crystal & case & functional & remark & out-of-plane electric field in the film (negative if it opposes the polarization) [MV/cm] \\
\hline
wurtzite-phase AlN (0001) layer between two grounded Mo-terminated MoN (0001) contacts & 8 cation planes thick, NiAs-type MoN strained to fit the film, abrupt single-domain model & RPBE on r2SCAN+rVV10 geometries & not checked against measurements & 3.7 \\
ferroelectric orthorhombic (Pca2_1) Hf$_{0.5}$Zr$_{0.5}$O$_{2}$(111) sandwiched between short-circuited Pd(111) electrodes & 6 cation planes thick, ordered alloy, fcc Pd strained to fit the film, abrupt single-domain model, polarization counted from cubic fluorite & RPBE on r2SCAN+rVV10 geometries & not checked against measurements & -1.1 \\
W/o-Hf$_{0.5}$Zr$_{0.5}$O$_{2}$/W stack in short circuit ((001)-oriented Pca2_1 film, (110)-oriented metal) & 8 cation planes thick, ordered alloy, bcc W strained to fit the film, abrupt single-domain model, polarization counted from cubic fluorite, with 1/2 O added for each outermost cation at its top interface, polarized toward the top interface & RPBE on r2SCAN+rVV10 geometries & not checked against measurements & -0.7 \\
short-circuited TiN(110)/Hf$_{0.5}$Zr$_{0.5}$O$_{2}$(001)/TiN(110) capacitor with a ferroelectric Pca2_1 film & 8 cation planes thick, ordered alloy, rock-salt TiN strained to fit the film, abrupt single-domain model, polarization counted from cubic fluorite & TASK on r2SCAN+rVV10 geometries & not checked against measurements & -6.7 \\
a shorted capacitor of tetragonal (P4mm) BaTiO3 (001) between O-ended RuO2(110) electrodes & 11 cation planes thick, ending in BaO, rutile RuO2 strained to fit the film, single domain & PBEsol on r2SCAN+rVV10 geometries & not checked against measurements; an interface reacted; sensitive to spin & -0.3 \\
Ru/o-Hf$_{0.5}$Zr$_{0.5}$O$_{2}$/Ru stack in short circuit ((111)-oriented Pca2_1 film, (0001)-oriented metal) & 6 cation planes thick, ordered alloy, hcp Ru strained to fit the film, abrupt single-domain model, polarization counted from cubic fluorite, with 1/2 N added for each outermost cation at its top interface, polarized away from the top interface & LDA on r2SCAN+rVV10 geometries & not checked against measurements & -0.5 \\
a shorted capacitor of wurtzite Al0.67Sc0.33N (0001) between Pt(111) electrodes & 8 cation planes thick, ordered alloy with zigzag chains of the rarer cation, at +1% biaxial strain, fcc Pt strained to fit the film, abrupt single-domain model & r2SCAN+rVV10 & not checked against measurements & 1.2 \\
TiN/AlN/TiN stack in short circuit ((0001)-oriented wurtzite film, N-terminated (111) electrodes) & 8 cation planes thick, rock-salt TiN strained to fit the film, abrupt single-domain model & r2SCAN+rVV10 & not checked against measurements; an electrode reconstructed; sensitive to the k-mesh & 2.3 \\
short-circuited thin-film capacitor of (001)-oriented P4mm PbTiO$_{3}$ contacted by the SrO planes of two SrRuO$_{3}$(001) electrodes & 17 cation planes thick, ending in TiO2, at -3% biaxial strain, cubic perovskite SrRuO3 strained to fit the film, abrupt single-domain model & RPBE on r2SCAN+rVV10 geometries & not checked against measurements; sensitive to spin; carriers spilled into the film in r2SCAN+rVV10, so barriers and fields reflect a pinned band edge, not the interface & -7.0 \\
short-circuited thin-film capacitor of (001)-oriented P4mm BaTiO$_{3}$ contacted by the SrO planes of two SrRuO$_{3}$(001) electrodes & 13 cation planes thick, ending in TiO2, cubic perovskite SrRuO3 strained to fit the film, abrupt single-domain model & RPBE on r2SCAN+rVV10 geometries & not checked against measurements & -2.1 \\
TiN/Al$_{0.67}$Sc$_{0.33}$N/TiN stack in short circuit ((0001)-oriented wurtzite film, Ti-terminated (111) electrodes) & 8 cation planes thick, ordered alloy with zigzag chains of the rarer cation, rock-salt TiN strained to fit the film, abrupt single-domain model, with 2/3 N added for each outermost cation at its top interface, polarized away from the top interface & RPBE on r2SCAN+rVV10 geometries & not checked against measurements; the electrode is strained by up to 5.6%; an electrode reconstructed & -1.1 \\
a shorted capacitor of wurtzite Al0.67Sc0.33N (0001) between Al(111) electrodes & 8 cation planes thick, ordered alloy with zigzag chains of the rarer cation, fcc Al strained to fit the film, abrupt single-domain model, with 2/3 N added for each outermost cation at its top interface, polarized away from the top interface & r2SCAN+rVV10 & not checked against measurements; an electrode reconstructed & 0.5 \\